* α-Zr (10-11) surface (space group #194), 4.9 Å film: MEAM (force field) (remark: doubtful: the cells may differ in a second way, such as a distortion that only some of them made, so their differences needn't come from the stated change) surface energy 2.62 J/m² [experimental value: Zr (α (hcp), P63/mmc): mean surface energy = 1.9 J/m²]
* TiLaKO4 (100) surface (space group #129), 9.5 Å film: LDA (remark: doubtful: it includes the strain energy of another functional's geometry) surface energy 1.10 J/m²
* orthorhombic Cu2GeSe3 (100) surface (space group #44), 8.0 Å film: r²SCAN (remark: doubtful: it includes the strain energy of another functional's geometry) surface energy 0.33 J/m²
* Ti3S4 (0001) surface (space group #176), 8.4 Å film: PET-MAD-S 1.6 (machine-learned potential) surface energy 0.99 J/m²
* Cu2Ru4Ta3Ti3 (10-10) surface (space group #164), 11.4 Å film: PBEsol (remark: doubtful: it includes the strain energy of another functional's geometry) surface energy 2.65 J/m²
* rutile SnO2 (space group P42/mnm), (100) surface, 11.9 Å film: LDA (remark: doubtful: it includes the strain energy of another functional's geometry) surface energy 1.54 J/m²
* Hg2MgTe3 (100) surface (space group #119), 9.2 Å film: MACE-MPA-0 (machine-learned potential) surface energy 0.15 J/m²
* scheelite-type ZrGeO4 (001) surface, 10.5 Å film: PBEsol surface energy 1.10 J/m²
* NiGdSi (100) surface (space group #129), 6.0 Å film: PET-OMat-S (machine-learned potential) surface energy 1.15 J/m²
* Ti2ZrN3 (010) surface (space group #71), 6.6 Å film: PBE surface energy 1.25 J/m²
* NbSiC2 (10-10) surface (space group #186), 8.2 Å film: PET-MAD-S 1.6 (machine-learned potential) surface energy 1.75 J/m²
* ZnRu2Si (110) surface (space group #123), 8.2 Å film: PBEsol surface energy 2.22 J/m²
* Al2BaTe4 (100) surface (space group #97), 4.2 Å film: PBEsol surface energy 0.23 J/m²
* CuNiCo (100) surface (space group #12), 6.1 Å film: PBE (remark: doubtful: it includes the strain energy of another functional's geometry) surface energy 2.16 J/m²
* Ni2GeSi (010) surface (space group #26), 11.3 Å film: PBE (remark: doubtful: it includes the strain energy of another functional's geometry) surface energy 2.07 J/m²
* Cs2S3 (100) surface (space group #36), 15.1 Å film: PBEsol surface energy 0.18 J/m²